Computed values

crystal & symmetry & case & method & remark & result \\
\hline
amorphous In$_{2}$O$_{3}$ & - & O atom (neighbours In at 2.12 Å (which has 6 O), In at 2.12 Å (5 O), In at 2.19 Å (5 O)), quenched sample no. 1, free of defects, convolved with a 1 eV broadening function, energies calibrated on the observed peak of ZnO & r²SCAN with half a core hole & not checked against measurements; a learned potential made the glass & peak cross-section of the O K-edge absorption (1st of 2 peaks) 1.30 Mb; peak cross-section of the O K-edge absorption (2nd of 2 peaks) 0.95 Mb \\
a-C:H with 36 at.% H (modeled as C$_{96}$H$_{54}$) & - & one He atom, at the limiting aperture of a single model cell, centered 1.68 Å from the closest atom of the undeformed glass, with a nearest contact of 1.77 Å from diffusant He to network H & rev-vdW-DF2 on r²SCAN+rVV10 geometries & not checked against measurements; the glass is a bond-switching model & barrier to permeation (highest point of the easiest path through the glass, relative to the free gas) 0.51 eV; barrier to diffusion (highest point of the easiest path through the glass, relative to the lowest site) 0.54 eV \\
β-Si3N4(0001) with 6.0 NH2 and 6.0 NH per nm² & - & Sn atom (in C6H18N3Sn; bonded to 3 N, and to N of the surface) of the adsorbed product of the step N-H* + Sn(NMe2)4 → N-Sn(NMe2)3* + HNMe2, coverage 0.67 per nm² & PBEsol ΔSCF on r²SCAN+rVV10 geometries & its lab check passed, but had no case like this; its calibration, in a metal, may not carry over; the product may have lower forms & core-level Sn 3d5/2 binding energy (from the vacuum level of the adsorbate-free surface, calibrated to one measured line) 490.43 eV \\
a-InGaZnO (In:Ga:Zn = 1:1:2) & - & In atom (bonded to 4 O at 1.99 to 2.11 Å), quenched, defect-free, sample ID 1 & r2SCAN & such values missed their lab check, which had only other elements; a learned potential made the glass & quadrupole coupling C_Q of ¹¹⁵In -335 MHz; field-gradient asymmetry η 0.27 \\
gaseous TiCl(OH)3 & - & name: chlorotrihydroxotitanium & B2GP-PLYP-D3(BJ)//ωB97X-D3(BJ) & not checked against measurements & vertical ionization energy 10.99 eV; adiabatic ionization energy 10.49 eV; vertical electron affinity -0.03 eV; adiabatic electron affinity 1.03 eV; anion vertical detachment energy 1.79 eV \\
O vacancy holding two H in amorphous In-Zn oxide (In:Zn = 1:2) & - & - & HISS & a learned potential made the glass; not checked against measurements & standard deviation over sites of the reaction energy per H of filling the vacancy from H2 gas (charge 0 when empty and 0 when filled, Fermi level at the conduction band minimum) 0.10 eV; standard deviation over sites of the reaction energy per H of filling the vacancy from H2 gas (charge +2 when empty and 0 when filled, Fermi level at the conduction band minimum) 0.62 eV \\
tungsten & No. 229 & Si solute substituting for W at the screw dislocation with Burgers vector 1/2⟨111⟩, 1/2⟨111⟩ dislocation, line along ⟨111⟩, one defect every 8.2 Å along the dislocation & PBEsol & the same calculation in r2SCAN missed its lab check & binding energy to the dislocation (positive if they attract) 0.79 eV \\
cubic boron arsenide & No. 216 & nickel interstitial defect, atoms exchanged with reservoirs of the pure elements & rev-vdW-DF2 with HSE06 band edges & a lower state may be missing; not checked against measurements & formation energy with Fermi level in mid gap 2.58 eV; most stable charge with Fermi level in mid gap 0.00 e \\